First-principles data

unsupported 6-cation-layer ZrO2 (101) slab cleaved from the tetragonal P42/nmc phase, indexed on a 3.6 × 3.6 × 5.2 Å cell, with 2 H2O taken up on each face, doped with 1 Ge for Zr per 45 Å² cell, dopants in the second cation layer | r2SCAN+rVV10 (remark: this method missed its lab check) | Ge segregation energy from the middle of the slab, negative values favourable -0.307 eV per Ge
free-standing rutile (P42/mnm) SnO2(110) slab with 6 cation layers, p(2×1), clean surfaces, 1 Ge on Sn sites per 43 Å², dopants in the top cation layer | PBEsol on r2SCAN+rVV10 geometries (remark: the same calculation in r2SCAN+rVV10 missed its lab check) | Ge segregation energy from the middle of the slab, negative values favourable -0.132 eV per Ge